Simulation summary

According to HSE06 ΔSCF on r2SCAN geometries, an O atom (neighbours In at 2.11 Å (which has 6 O), In at 2.11 Å (6 O), In at 2.27 Å (6 O), In at 2.64 Å (6 O)) in In$_{2}$O$_{3}$ (amorphous) (non-defective cell, melt-quench realization 5) (remark: not checked against measurements; a learned potential made the glass) has a core-electron binding energy shift ΔCEBE of O 1s from the O mean in the defect-free film of -0.14 eV.

According to PBEsol ΔSCF on r2SCAN+rVV10 geometries, an O atom (in CHO2; bonded to C, and to Ti of the surface; one of 2 alike) of the adsorbed product of the step OH* + HCOOH → O2CH* + H2O on hydroxylated anatase TiO$_{2}$(001) surface (4.7 terminal OH/nm²) (adsorbate coverage of 0.78 per nm²) (remark: not checked against measurements; the real surface's full reconstruction is left out; the product may have lower forms) has an O 1s binding energy shift relative to O bonded to C in gas-phase HCOOH of -0.92 eV.

At the PBE0-D3(BJ) on r2SCAN+rVV10 geometries level, one CH4 molecule in amorphous phase of As$_{2}$Se$_{3}$ (at the bottleneck of one simulation cell, centered 2.14 Å from the nearest atom of the unperturbed glass, shortest guest–host contact H···As 2.55 Å) (remark: not checked against measurements; a learned potential made the glass; one of the path's saddles is unconfirmed, so the barrier may be too low; a lower path may be missing) shows a permeation barrier (highest point on the lowest-barrier path through the glass, relative to the free gas) of 0.75 eV and an E$_{a}$ for diffusion (highest transition state on the easiest route through the glass vs. the most stable site) of 1.08 eV.

At the ωB97M-V/SMD//B3LYP-D4 level, the third transition state for Si–N bond cleavage by aqueous NH$_{3}$ in the silicon nitride cluster model Si(NH$_{2}$)$_{3}$-NH$_{2}$ (3 further explicit waters, etchant at 1 mol/L, associative path; at this point: H transfer) shows a Si–N(leaving group) Wiberg bond index of 0.38, a net atomic charge of the silicon centre from intrinsic atomic orbitals of 1.68 e and an IAO charge on the leaving N of -0.76 e.

According to PBEsol on HSE06 geometries, Ca on Al's site next to a vacancy of O in α-Al2O3 (R-3c) (charge +2, spin 1/2, about C1 symmetry, nucleus: Al with 6 O at 1.84 to 2.02 Å, 2.02 Å from the atom with the most spin) (remark: the isotropic part lacks core polarization) has a ²⁷Al isotropic hyperfine coupling constant of -10.2 MHz and a ²⁷Al dipolar hyperfine coupling b (A$_{∥}$ = a$_{iso}$ + 2b) of 0.50 MHz.

According to HSE06 ΔSCF on r2SCAN+rVV10 geometries, a C atom (bonded to 3 H and N; C-N 1.45 Å; one of 6 alike) of intact adsorbed Sn(NMe2)4 on bare, unpassivated (110) GaAs (adsorbate coverage of 0.74 per nm²) (remark: its lab check passed, but had no case like this; partly dissociated, with a bond stretched by over 18%) has an E$_{B}$(C 1s) (adsorbate-free surface E$_{vac}$ = 0, calibrated to one experimental line) of 290.81 eV.

At the r2SCAN+rVV10 level, the band of the Si-O stretch of O bonded to Mo and Si (mixed with the symmetric Mo-O stretch of O bonded to Mo and Si; the higher in wavenumber of 2 such; one mode per cell) at the reacting site before the step O-H* + (O)2MoCl3* → (O)3MoCl2* + HCl (earlier: MoCl5 binds at O-H and loses Cl as HCl, then the grafted group loses Cl as HCl to another O-H) on amorphous SiO$_{2}$ slab bearing 4.1 OH per square nanometer of surface (computational cell 1.5 nm² in area) (remark: one small patch, and a learned potential made the glass; noisy force constants) shows a Cartesian interatomic force constant along the bond of 18.3 eV/Å² and a contribution of the assigned motion to the band of 64 %.

According to G0W0@ωB97X-D3(BJ)//ωB97X-D3(BJ), gaseous SiCl2I2 (name: dichlorodiiodosilane) has a binding energy of occupied level 1, counted from the highest, with levels of like energy grouped of 10.0 eV, a binding energy of occupied level 2, counted from the highest, with levels of like energy grouped of 10.2 eV, a binding energy of occupied level 3, counted from the highest, with levels of like energy grouped of 10.5 eV, a binding energy of occupied level 4, counted from the highest, with levels of like energy grouped of 10.8 eV, a binding energy of occupied level 5, counted from the highest, with levels of like energy grouped of 11.5 eV and a binding energy of occupied level 6, counted from the highest, with levels of like energy grouped of 12.3 eV.

According to r2SCAN+rVV10, rutile TiO2 with 2 Ga for Ti and 1 Mo for Ti in 16 formula units (lowest arrangement found, stress-free, space group Cm) (remark: not checked against measurements) has an effective number of nearest neighbors around Ga of 6, a maximum Ga displacement from the ideal position of 0.04 Å, an average length of the bonds to molybdenum of 1.900 Å, a shortest bond distance involving molybdenum of 1.850 Å, an effective number of nearest neighbors around Mo of 5.7 and a maximum Mo displacement from the ideal position of 0.11 Å.

At the r2SCAN-D4/SMD//B3LYP-D4 level, the breaking of the Y-O bond in a cluster model of Y$_{2}$O$_{3}$, Y(OH)F(H$_{2}$O)-OY(OH)$_{2}$(H$_{2}$O), on reaction with OH⁻ in the aqueous phase (hydrolysis in 1 M etchant with 3 extra explicit solvent waters) (remark: this method missed its lab check; the metal has fewer neighbors than in many solids, so may react far more easily than its film; the metal may hold too few waters; ωB97M-V's barriers on metals are below measured ones; forms with a further bridge, which can be much lower, were left out) shows a ΔG‡ at 25 °C (maximum rise in G from the reactants or any prior minimum) of 34.5 kJ/mol and a log10 of the Eyring rate constant per bond (s⁻¹) at 25 °C and 1 M etchant of 6.7.

At the r2SCAN+rVV10 level, the initially clean β-Si$_{3}$N$_{4}$(10$\bar{1}$0) surface after adsorption of 3.0 HBr molecules per nm² (periodic surface cell, 1.32 nm² in area) (remark: a rebuilt layer, which a real surface needn't reach) shows a Q$_{Bader}$ (mean, before modification) of surface N that ends up bonded to 1 added H of -2.28 e, a mean net atomic charge (Bader) after modification, surface N with 1 added H neighbors of -2.03 e, an initial mean bond distance to back-bonded Si neighbours, intact bonds, for surface N that takes up 1 added H of 1.614 Å and a mean N–Si back-bond length after modification, intact back bonds of surface N bonded to 1 added H of 1.699 Å.

At the rev-vdW-DF2//r2SCAN+rVV10 level, the removal of one surface atom as NiO(g) on O/NiSi(010) (coverage 3.5 atoms nm⁻², clean starting surface, Pnma cell with b shortest) (periodic surface cell, 1.13 nm² in area) (remark: not checked against measurements; a rebuilt layer, which a real surface needn't reach; an upper bound; the starting surface has a lower form) shows a removal energy at the easiest site found, with any ligands taken from the surface of 7.86 eV.

At the HSE06 on r2SCAN+rVV10 geometries level, a single quintuple layer of AlGaTe$_{3}$ in the α-In$_{2}$Se$_{3}$ type with Te-Al-Te-Ga-Te atomic sheets from the bottom (relaxed from a polar start, tetrahedral metal below and octahedral metal above) (remark: not checked against measurements; the polar form is unstable; another form is lower than the polar one) shows a valence band maximum at 0.30 of the way from Γ to M relative to the upper vacuum level of -5.576 eV and a CBM at M vs. vacuum (top surface) of -4.864 eV.

According to r2SCAN ΔSCF on r2SCAN+rVV10 geometries, a C atom (bonded to H and 2 O, and to Al of the surface) of intact adsorbed HCOOH on bare Al(111) (coverage 0.91 per nm²) (remark: its lab check passed, but had no case like this) has a C 1s core-level binding energy relative to E$_{F}$ (calibrated against one experimental peak) of 286.44 eV.

According to r2SCAN+rVV10 on rev-vdW-DF2 geometries, an ordered monolayer of the phosphonic acid C12H27O3P (R-PO(OH)2 → RPO3H* + ½ H2, R = dodecyl) on bare NiAl(110) (4.33 molecules per nm², 1 per cell) (remark: this kind of calculation missed its lab check; such changes were mostly too negative) has a WF shift vs. uncoated substrate of -2.03 eV.

At the DFT-HSE06 level, a substitutional Si impurity at the La site in hexagonal La$_{2}$O$_{3}$ (P$\bar{3}$m1, trigonal) (charge 0, spin 1/2, about Cs symmetry, nucleus: Si with 4 O at 1.65 to 1.68 Å, part of the defect, 3.95 Å from the atom with the most spin) (remark: this charge is never the stable one; probably depends on the cell's size; the isotropic part lacks core polarization) shows an eigenvalue of A(²⁹Si) closest to zero of -16.2 MHz, a ²⁹Si A-tensor principal component of second-largest magnitude of -16.5 MHz and a largest-magnitude principal component of A(²⁹Si) of -17.4 MHz.

At the LAK on r2SCAN geometries level, InSb (F-43m) with Si on 1.56% of the Sb sites (2.3×10²⁰ cm⁻³) (periodic array of neutral dopants, at the undoped r2SCAN+rVV10 lattice, no spin-orbit coupling) (remark: not checked against measurements) shows a depth of the Fermi level below the VBM of 0.125 eV and an E$_{C}$ − E$_{F}$ of 0.468 eV.

At the DD-PBE0 on HSE06 geometries level, Hf on Ge's site next to a vacancy of O in alpha-quartz GeO2 (P3121) (charge +1, spin 1/2, about C1 symmetry, nucleus: O with 2 Ge at 1.74 to 1.75 Å, 3.36 Å from the atom with the most spin) (remark: this charge is never the stable one) shows an isotropic hyperfine parameter a for ¹⁷O of -6.42 MHz, an anisotropic ¹⁷O hyperfine coupling constant b (A∥ = a + 2b) of -0.80 MHz, a ¹⁷O nuclear quadrupole coupling e²Qq/h of -7.52 MHz and an atomic spin population (Voronoi partitioning) of 0.012 electrons.

According to HISS, a substitutional Re impurity at the Cd site in zinc-blende CdTe (F$\bar{4}$3m, cubic) (spin-polarized, total moment 4 μB at charge state +1 and 5 μB at charge state 0, not the lowest-energy structure but a metastable one at charge state +1) (remark: this method missed its lab check) has an E(+1/0) - E$_{VBM}$ of 0.56 eV and an E$_{CBM}$ - E(+1/0) of 1.28 eV.

At the HSE06 (partly with r2SCAN force constants) + T-matrix level, a substitutional Re impurity at the Ga site in wurtzite GaN (+2 charge state with 2 unpaired e⁻) (remark: not checked against measurements; the defect's scattering is probably a little low; a charged defect's resonance can depend on the cell's size; leaves out scattering by the defect's spin or reorientation; from a small supercell, whose images affect the defect strongly) shows a lowest-lying phonon scattering resonance frequency, phase-shift derived, sharp or broad of 2.9 THz.

According to DFT-HSE06, the Ca-F pair (Ca$_{\mathrm{Hf}}$–F$_{\mathrm{i}}$) in monoclinic HfO$_{2}$ (spin-polarized, total moment 1 μB at charge state -2 and 0 μB at charge state -3, not the lowest-energy structure but a metastable one at charge state -3) (remark: one charge is never the lowest (negative U); such values missed their lab check) has an E(q = -2, R$_{eq}$ of q = -3) − E(q = -2, R$_{eq}$ of q = -2) of 1.52 eV, a S$_{HR}$ in charge state -2, from the geometry of charge state -3 of 42, a 1D effective phonon energy ħΩ, charge -2, -2/-3 CCD of 32 meV, an E(q = -3, R$_{eq}$ of q = -2) − E(q = -3, R$_{eq}$ of q = -3) of 1.84 eV, a S$_{HR}$ in charge state -3, from the geometry of charge state -2 of 52 and a 1D effective phonon energy ħΩ, charge -3, -2/-3 CCD of 32 meV.

According to rev-vdW-DF2, SiH$_{2}$CH$_{3}$ adsorbed on an IrSi(011) slab (axes b < a < c), Si-terminated and precovered with 19.1 Ir per nm² (slab area 1.57 × 10⁻¹⁴ cm² per cell) (remark: an adsorbed state may be short-lived) has a shortest Si–Ir bond length between adsorbate and surface of 2.37 Å, a longest intra-adsorbate C-H bond length of 1.11 Å, a C-Si bond length of the adsorbed species of 1.89 Å and a Si-H bond length of the adsorbed species of 1.50 Å.

According to DFT-HSE06, the C-Cl pair (C$_{\mathrm{O}}$–Cl$_{\mathrm{O}}$) in monoclinic ZrO$_{2}$ (charge -2, spin 1/2, on the O site with 4 Zr at a mean 2.21 Å and the O site with 3 Zr at a mean 2.09 Å, about C1 symmetry, nucleus: O with 4 Zr at 2.15 to 2.28 Å, 3.75 Å from the atom with the most spin) has a ¹⁷O HFC principal value A$_{ii}$ (lowest in magnitude) of 1.66 MHz, a ¹⁷O principal hyperfine coupling constant (middle by magnitude) of 1.84 MHz, a principal component of A(¹⁷O) with the largest absolute value of -5.56 MHz and a core spin-polarisation contribution to A$_{iso}$(¹⁷O) of 1.54 MHz.

According to PBEsol on HSE06 geometries, the Be-vacancy pair (Be$_{\mathrm{B}}$–Vac$_{\mathrm{N}}$) in zinc-blende BN (net charge -1, electron spin 1/2, roughly Cs local symmetry) has a total boron spin population of 0.79 electrons, a total beryllium spin population of 0.04 electrons and a total nitrogen spin population of 0.17 electrons.